Compound & Symmetry & System & Theory & Remark & Result \\
\hline
In2AlF6 & C2/m & - & DFT (r2SCAN) & - & density of states within about 0.4 eV of the Fermi level 0.052 states/eV per atom \\
orthorhombic Zn$_3$V$_2$O$_8$ & No. 64 & tellurium incorporated on the zinc sublattice (site 1 of 2), substitution level 1/6 & N12 & - & net spin moment of the cell 2.001 μB; largest spin moment on one atom 0.769 μB \\
tetragonal Fe$_3$Co$_5$ & No. 99 & molybdenum incorporated on the iron sublattice (site 1 of 3), substitution level 1/12 & DFT (r2SCAN) & - & lattice constant a 2.835 Å; lattice constant c 11.39 Å; mean distance from the doped site to its 8 nearest neighbours 2.505 Å; change in volume per atom 1.451 % \\
γ-TiAl & P4/mmm & K substituting for Ti, 1 in 16 & r²SCAN+SOC & - & substitution energy 4.62 eV \\
orthorhombic Mn$_3$P & No. 63 & (001) facet, 8.6 Å slab & hybrid DFT (HSE06) & not the ground state & density of states within about 0.2 eV of the Fermi level 0.389 states/eV per atom; spin polarisation near the Fermi level -2.13 %; largest spin moment on one atom 4.226 μB \\
tetragonal Ti$_4$RhPd & No. 123 & (110) facet, 8.6 Å slab & DFT (r2SCAN) & - & work function 4.15 eV \\
monoclinic Ti$_8$C$_3$N$_2$ & No. 12 & - & PET-MAD-S 1.6 (machine-learned potential) & - & formation energy -1.24 eV per atom \\
orthorhombic ordered Hg$_{0.25}$Zn$_{0.75}$S$_{0.25}$Te$_{0.75}$ & No. 38 & (010) facet, 21.2 Å slab & HISS & - & calculated band gap 1.28 eV \\
monoclinic Zr$_5$C$_4$N & No. 12 & neutral zirconium vacancy (site 3 of 3), supercell of 30 atoms & DFT (r2SCAN) & - & density of states within about 0.4 eV of the Fermi level 0.258 states/eV per atom \\
GaAl2Sb3 & Cc & - & hybrid DFT (HSE06) & - & calculated widest gap near the Fermi level 1.550 eV; calculated gap between filled and empty levels 1.550 eV \\
monoclinic Sr$_3$Cu$_4$Al$_2$ & No. 12 & barium incorporated on the strontium sublattice (15-fold site), substitution level 1/9 & hybrid DFT (HSE06) & - & substitution energy 0.19 eV \\
orthorhombic GdCuO$_3$ & No. 62 & - & HISS & - & net magnetic moment 1.40 μB per atom \\
tetragonal CaZnW$_2$O$_8$ & No. 82 & - & OFR2 & doubtful: it includes the strain energy of another functional's geometry & energy of mixing from CaWO4 and ZnWO4 in the I41/a structure 27.80 meV/atom \\
tetragonal U$_2$SbN$_2$ & No. 139 & (101) facet, 3.6 Å slab & hybrid DFT (HSE06) & - & net magnetic moment 0.65 μB per atom \\
triclinic Cs$_4$FeO$_3$ & No. 2 & neutral cesium vacancy (site 4 of 4), 32-site supercell, all Δμ = 0 relative to the elemental phases & r²SCAN+rVV10 & doubtful: it includes the strain energy of another functional's geometry & formation energy 1.16 eV \\
tetragonal ordered AlP$_{0.25}$As$_{0.5}$Sb$_{0.25}$ & No. 121 & - & DFT (PBEsol) & - & lowest optical phonon at the zone centre (negative if imaginary) 84.63 cm⁻¹ \\